Within ωB97M-V//r²SCAN+rVV10, the reaction O-H* + Ru(C6H6)(chd) → O-Ru(C6H6)(chd·H)* (Ru(C6H6)(chd) = (benzene)(1,3-cyclohexadiene)ruthenium) at a full inhibitor layer of bis(dimethylamino)dimethylsilane (bound by SiMe2(NMe2)2 + H* → SiC4H12N* + C2H7N; 0.7 per nm²) on methylated amorphous SiO2 (a model of SiOCH), with 2.8 Si-CH3 and 1.4 OH per nm² (1.45 nm² cell) (remark: not checked against measurements; a spectator ligand has slipped on or left its metal; one patch of a glass that a learned potential made; the slab may have a lower form) is found to have an apparent activation energy relative to the separated reactants of 1.63 eV, a reaction barrier from the adsorbed state of 2.40 eV and a ΔE_TS = E_TS(with inhibitor) − E_TS(without inhibitor), best site on each surface of 1.51 eV.